DFT results

We ran r2SCAN meta-GGA on the V_Ir^{0} defect (next to 8 Al, 3 Cu and 3 Ir) in Al4 Cu1 Ir1 Ni2 (Pmm2) (relative to the pure elements, supercell of 32 atoms) and found that its defect formation energy is 1.67 eV.
When a neutral Si vacancy (site 2 of 7) in SnGe4Si7 (P3m1) (36-atom cell, from the pure elements) is calculated with PET-OMat-S (machine-learned potential), the defect formation energy is 0.51 eV.
We ran rev-vdW-DF2 on the H_i^{0} defect in Au8 Cu3 (C2/m) (33-atom host supercell, Cu-rich regime) (remark: doubtful: it includes the strain energy of another functional's geometry) and found that its defect formation energy is 0.74 eV.
When a neutral V-on-Pd antisite in VPt2Pd (P4/mmm) (32-atom cell, from the pure elements) is calculated with vdW-DF2 (remark: doubtful: it includes the strain energy of another functional's geometry), the defect formation energy is -0.70 eV.
We ran r2SCAN meta-GGA on the Sn_Bi^{0} defect (site 1 of 2) in Bi3 In12 Sn1 (P4/mmm) (relative to the pure elements, supercell of 32 atoms) (remark: doubtful: it relaxed to a cell whose proportions differ from the given one's by over 8%) and found that its defect formation energy is 0.16 eV.
We ran PET-MAD-S 1.6 (machine-learned potential) on the Ag_Zr^{0} defect in Ag1 Al2 Zr2 (P4/mbm) (relative to the pure elements, supercell of 40 atoms) and found that its defect formation energy is 1.65 eV.
We ran HSE06 hybrid DFT on the V_Ta^{0} defect (site 1 of 3) in C4 Ta3 Ti5 (Cm) (relative to the pure elements, supercell of 24 atoms) (remark: doubtful: it includes the strain energy of another functional's geometry) and found that its defect formation energy is 4.35 eV.
When the Sc_i^{0} defect in In1 N6 Sc3 Y2 (Pmm2) (relative to the pure elements, supercell of 24 atoms) is calculated with optB88-vdW (remark: doubtful: it includes the strain energy of another functional's geometry), the defect formation energy is 4.37 eV.
We ran DFT (PBEsol) on the V_Ga^{0} defect in Ag2 Ba1 Ga1 Ge1 (P4/nmm) (relative to the pure elements, supercell of 30 atoms) and found that its defect formation energy is 1.06 eV.
When the Cu_i^{0} defect in S5 Te3 V2 W2 (P3m1) (relative to the pure elements, supercell of 36 atoms) is calculated with DFT-LDA (remark: doubtful: it includes the strain energy of another functional's geometry), the defect formation energy is -0.94 eV.
When the Cu_i^{0} defect in At1 Co1 O6 Ra1 (P312) (relative to the pure elements, supercell of 27 atoms) is calculated with DFT (PBEsol), the defect formation energy is 2.10 eV.
When the Al_i^{0} defect in Al11 Fe1 La1 (P-1) (relative to the pure elements, supercell of 26 atoms) is calculated with DFT-LDA (remark: doubtful: it includes the strain energy of another functional's geometry), the defect formation energy is 1.87 eV.
We ran r2SCAN meta-GGA on the V_Cu^{0} defect (4-fold site) in Ca2 Cu4 La1 Si4 (Immm) (relative to the pure elements, supercell of 33 atoms) and found that its defect formation energy is 1.22 eV.
When the Pt_Al^{0} defect (11-fold site) in Al3 Pt2 (P-3m1) (45-atom host supercell, Pt-rich regime) is calculated with SCAN (remark: doubtful: it includes the strain energy of another functional's geometry), the defect formation energy is -0.20 eV.
When the V_Ga^{0} defect in Al1 Ga2 La1 Mg1 (I-4m2) (relative to the pure elements, supercell of 25 atoms) is calculated with PET-MAD-S 1.6 (machine-learned potential), the defect formation energy is 1.28 eV.
When the Cl_i^{0} defect in Cl6 Mo1 Na1 (R-3) (relative to the pure elements, supercell of 32 atoms) is calculated with r2SCAN meta-GGA, the defect formation energy is 0.77 eV.
We ran r2SCAN+rVV10 on the V_Ga^{0} defect (site 1 of 2) in Al1 Cr1 Ga2 O6 (R3) (relative to the pure elements, supercell of 40 atoms) and found that its defect formation energy is 6.02 eV.
When the V_Co^{0} defect (site 1 of 2) in Co3 Mn4 Rh1 (I4/mmm) (relative to the pure elements, supercell of 32 atoms) is calculated with PET-OMat-S (machine-learned potential), the defect formation energy is 1.60 eV.
When the Ge_As^{0} defect in As4 Be1 Cd1 Ge2 (I-4) (relative to the pure elements, supercell of 32 atoms) is calculated with r2SCAN+rVV10 (remark: doubtful: it includes the strain energy of another functional's geometry), the defect formation energy is 1.04 eV.
When a neutral Mn-on-Pd antisite (site 3 of 3) in MnPd5 (Amm2) (36-atom cell, Pd-rich) is calculated with SevenNet-0 (machine-learned potential), the defect formation energy is 0.66 eV.
When the Si_V^{0} defect in Si1 Ta1 V1 (P-62m) (relative to the pure elements, supercell of 27 atoms) is calculated with HSE06 hybrid DFT (remark: doubtful: it includes the strain energy of another functional's geometry), the defect formation energy is 2.55 eV.
When the V_S^{0} defect (site 2 of 3) in Cd1 S3 Se1 Zn3 (Pmm2) (relative to the pure elements, supercell of 32 atoms) is calculated with MACE-MPA-0+D3(BJ) (machine-learned potential), the defect formation energy is 3.17 eV.
When the O_i^{0} defect in Cd2 K2 O4 Sr1 (C2/m) (relative to the pure elements, supercell of 27 atoms) is calculated with SCAN (remark: doubtful: it includes the strain energy of another functional's geometry), the defect formation energy is 0.32 eV.
We ran MACE-MPA-0 (machine-learned potential) on the Hf_Ti^{0} defect in Hf1 N2 Ti1 (R3m) (relative to the pure elements, supercell of 28 atoms) and found that its defect formation energy is -0.09 eV.
We ran BEEF-vdW on the H_i^{0} defect in WC-type ZrSe (P-6m2) (54-atom host supercell, Se-rich regime) (remark: doubtful: it includes the strain energy of another functional's geometry) and found that its defect formation energy is -0.10 eV.
When the Ar_i^{0} defect in rubidium tellurate (Rb2TeO4) (I4/mmm) (relative to the pure elements, supercell of 35 atoms) is calculated with MS-B86bl (remark: doubtful: it includes the strain energy of another functional's geometry), the defect formation energy is 4.13 eV.
When the Al_P^{0} defect (next to 1 Al and 3 In) in Al3 In2 P4 Sb1 (Cm) (relative to the pure elements, supercell of 30 atoms) is calculated with PET-OMat-S (machine-learned potential), the defect formation energy is 2.77 eV.
We ran DFT-LDA on the P_i^{0} defect in NiAs-type aluminum phosphide (48-atom host supercell, P-rich regime) (remark: doubtful: it includes the strain energy of another functional's geometry) and found that its defect formation energy is 1.91 eV.
We ran r2SCAN meta-GGA on the V_Zn^{0} defect (site 2 of 3) in Cd5 Se8 Zn3 (Cm) (relative to the pure elements, supercell of 32 atoms) and found that its defect formation energy is 3.61 eV.
We ran OFR2 on the B_i^{0} defect in B3 Nb1 Sc1 (Cmcm) (relative to the pure elements, supercell of 50 atoms) (remark: doubtful: it includes the strain energy of another functional's geometry) and found that its defect formation energy is 2.26 eV.
When the Li_i^{0} defect in double perovskite NaLa2IrO6 (relative to the pure elements, supercell of 40 atoms) is calculated with HSE06 hybrid DFT (remark: doubtful: it includes the strain energy of another functional's geometry), the defect formation energy is -1.30 eV.
We ran PET-MAD-S 1.6 (machine-learned potential) on the Va_Si^{0} defect (next to 4 Si, 2 Ta, 1 Ti and 1 V) in Si8 Ta2 Ti1 V1 (C2) (relative to the pure elements, supercell of 36 atoms) and found that its defect formation energy is 0.59 eV.